Computed values

Ca2SrBa3O6 (space group P-62m, #189) | SevenNet-0 (machine-learned potential) | ΔHf -2.6 eV/atom
Au3In4Sn2 (space group I-4m2) | PBEsol | ΔHf -0.2 eV/atom
Hf2AsP (space group R-3m, #166), (10-10)-oriented surface, 5.3 Å slab | PBEsol | vacuum work function 4.1 eV
alpha-SnS, point defect Pd_Sn, 1 of 16 replaced | r²SCAN (remark: doubtful) | calculated largest gap near EF 0.507 eV [measured: undoped SnS (Pnma): band gap 1.1 eV]
PtPdNi2Ge4 (space group Pm) | LDA | D(E) averaged from about 0.4 eV below to about 0.4 eV above EF 0.344 states/eV per atom
Al4Ni2PtIr (space group I4mm, #107), (100)-oriented surface, 4.1 Å slab | HSE06 | vacuum work function 4.9 eV
Mo2Ti3Si3 (space group Amm2, #38), point defect Va_Ti (q = 0) (8-fold site), relative to the pure elements, supercell of 32 atoms | N12 (remark: doubtful: it includes the strain energy of another functional's geometry) | energy of formation 3.1 eV
Ca2CuO3 (space group Immm), H substituting for O (next to 1 Cu), 16.7% H | HISS (remark: doubtful: the average over energy may be far from the value at the Fermi level itself, and can even change the other way) | D(E) averaged from about 0.4 eV below to about 0.4 eV above EF 0.221 states/eV per atom
Rh3W (space group I4/mmm, #139), (100)-oriented surface, 5.7 Å slab | PBEsol | D(E) averaged from about 0.2 eV below to about 0.2 eV above EF 1.234 states/eV per atom
In2Te2S3 (space group C2/m, #12) | HSE06+D3 | calculated energy gap 1.0 eV
Hf5S6Se4 (space group C2/m, #12), 2D form, 2 monolayers | r²SCAN+rVV10 | directional harmonic mean hole mass ⟨1/mh*⟩⁻¹ 0.233 m_e
Cu3BaO4 (space group Cmmm, #65), point defect Al_Cu (site 2 of 2), 1 of 12 replaced | r²SCAN (remark: doubtful) | net magnetic moment of the simulation cell (spin only) 3.675 μB
MoW4 (space group I4/m, #87) | r²SCAN | mean atomic volume 16 Å³ per atom
Ti4N3 (space group I4/mmm, #139), (100)-oriented surface, 8.4 Å slab | r²SCAN+D3(BJ) | surface energy 2.1 J/m2
In2TeS4 (space group I4/m, #87), (100)-oriented surface, 14.5 Å slab | PBEsol | VBM depth below vacuum 6.0 eV
ZnIrLa (space group Pnma, #62) | r²SCAN | mean atomic volume 21 Å³ per atom